DFT results

## orthorhombic Sr5CuIn2 (Ima2)
r2SCAN results
magnetic moment per atom: 0.0 μ_B/atom

## orthorhombic TlHgF3 (Pnma)
HSE06 results
cell volume per atom: 18 A^3/atom

## monoclinic La2NiSnO6 (P21/c)
r²SCAN+U results
bulk modulus B: 158 GPa

## monoclinic KLi8CuCo5Si5O20 (Cc)
r²SCAN+U results
formation energy per atom: -2.3 eV atom⁻¹

## Mn3Co8Si5 (Pm-3m)
r2SCAN results
magnetic moment per atom: 1.1 μ_B/atom

## monoclinic PbNb2O6 (C2/c), (110) face
r2SCAN results
surface energy per unit area: 0.7 J/m2

## tetragonal Ti2RuIr (P4/mmm)
r2SCAN results
formation energy per atom: -0.9 eV atom⁻¹

## monoclinic ZnBe2S3 (Cc), (33-1) face
r2SCAN results
surface energy per unit area: 0.6 J/m2

## tetragonal NbRh (P4/mmm)
r2SCAN results
G-modulus: 81 GPa
Young's modulus: 218 GPa

## Y3Pd2 (P4/mbm), (310) surface
r2SCAN results
workfunction: 3.2 eV

## HfNiAl (Imma)
r2SCAN results
magnetic moment per atom: 0.0 μ_B/atom

## orthorhombic AgSbO3 (Pmma)
r2SCAN results
ρ: 7.06 g/cm^3
decomposition energy ΔEd (compound minus competing phases): 40 meV/atom
atomization energy per atom: 3.90 eV atom⁻¹